crystal & space group & functional & result \\
\hline
NiGa2S4 & P-3m1 & r2SCAN+rVV10 & 1D u_rms(Ni) at 298 K 0.094 Å; 1D u_rms(Ga) at 298 K 0.096 Å; 1D u_rms(S) at 298 K 0.093 Å \\
triclinic Bi2MgF12 & P-1, no. 2 & r2SCAN+rVV10 & 1D u_rms(Bi) at 298 K 0.099 Å; 1D u_rms(Mg) at 298 K 0.105 Å; 1D u_rms(F) at 298 K 0.133 Å \\
monoclinic BaRh(PO4)2 & C2/m, no. 12 & r2SCAN & 1D u_rms(Ba) at 298 K 0.105 Å; 1D u_rms(Rh) at 298 K 0.064 Å; 1D u_rms(P) at 298 K 0.070 Å; 1D u_rms(O) at 298 K 0.098 Å \\
tetragonal In2SnS & I-42d, no. 122 & r2SCAN+rVV10 & 1D u_rms(In) at 298 K 0.136 Å; 1D u_rms(Sn) at 298 K 0.133 Å; 1D u_rms(S) at 298 K 0.118 Å \\
wurtz-stannite Li2CdSiS4 & - & r2SCAN & 1D u_rms(Li) at 298 K 0.143 Å; 1D u_rms(Cd) at 298 K 0.129 Å; 1D u_rms(Si) at 298 K 0.097 Å; 1D u_rms(S) at 298 K 0.113 Å \\
WAl12 & Im-3 & r2SCAN & 1D u_rms(W) at 298 K 0.055 Å; 1D u_rms(Al) at 298 K 0.085 Å \\
trigonal Ca3Mg2Cu2Sb4 & P-3m1, no. 164 & r2SCAN+rVV10 & 1D u_rms(Ca) at 298 K 0.106 Å; 1D u_rms(Mg) at 298 K 0.108 Å; 1D u_rms(Cu) at 298 K 0.123 Å; 1D u_rms(Sb) at 298 K 0.095 Å \\
rhombohedral Gd4Si3S12 & R3c, no. 161 & r2SCAN & 1D u_rms(Gd) at 298 K 0.113 Å; 1D u_rms(Si) at 298 K 0.090 Å; 1D u_rms(S) at 298 K 0.106 Å \\
CsNH2SO3 & P21/c & r2SCAN & 1D u_rms(Cs) at 298 K 0.158 Å; 1D u_rms(N) at 298 K 0.158 Å; 1D u_rms(H) at 298 K 0.202 Å; 1D u_rms(S) at 298 K 0.137 Å; 1D u_rms(O) at 298 K 0.175 Å \\
orthorhombic BaMn2O3 & Immm, no. 71 & r2SCAN+U & 1D u_rms(Ba) at 298 K 0.088 Å; 1D u_rms(Mn) at 298 K 0.080 Å; 1D u_rms(O) at 298 K 0.091 Å \\
triclinic NaMg2(SO3)2(OH)·H2O & P-1, no. 2 & r2SCAN+rVV10 & 1D u_rms(Na) at 298 K 0.155 Å; 1D u_rms(Mg) at 298 K 0.092 Å; 1D u_rms(H) at 298 K 0.158 Å; 1D u_rms(S) at 298 K 0.092 Å; 1D u_rms(O) at 298 K 0.114 Å \\
rhombohedral BiMgCo3O8 & R-3m, no. 166 & r2SCAN+U & 1D u_rms(Bi) at 298 K 0.061 Å; 1D u_rms(Mg) at 298 K 0.075 Å; 1D u_rms(Co) at 298 K 0.053 Å; 1D u_rms(O) at 298 K 0.067 Å \\
hexagonal NdAuGe & P6_3mc, no. 186 & r2SCAN & 1D u_rms(Nd) at 298 K 0.091 Å; 1D u_rms(Au) at 298 K 0.097 Å; 1D u_rms(Ge) at 298 K 0.094 Å \\
orthorhombic CsDyZnSe3 & Cmcm, no. 63 & r2SCAN+rVV10 & 1D u_rms(Cs) at 298 K 0.147 Å; 1D u_rms(Dy) at 298 K 0.100 Å; 1D u_rms(Zn) at 298 K 0.115 Å; 1D u_rms(Se) at 298 K 0.103 Å \\
monoclinic PdP2 & C2/c, no. 15 & r2SCAN & 1D u_rms(Pd) at 298 K 0.069 Å; 1D u_rms(P) at 298 K 0.070 Å \\
cubic CeN & Fm-3m, no. 225 & r2SCAN & 1D u_rms(Ce) at 298 K 0.064 Å; 1D u_rms(N) at 298 K 0.090 Å \\